Simulation summary

r2SCAN0+SOC predicts that AgInAt₄ (space group #82) (-0.8% equibiaxial strain in (001)) has a calculated band gap Eg of 2.0 eV. LDA predicts that CsTlSe (space group #129) has a calculated band gap Eg of 0.9 eV.